| crystal | space group | case | functional | result |
|---|---|---|---|---|
| CoRhP | P4/nmm, tetragonal | (100)-oriented surface, 19.2 Å thin film | HSE | vacuum work function 5.0 eV |
| Pb2SeTe | I41/amd | (100) surface, 15.7 Å film | BLYP | valence band maximum below the vacuum level 4.2 eV |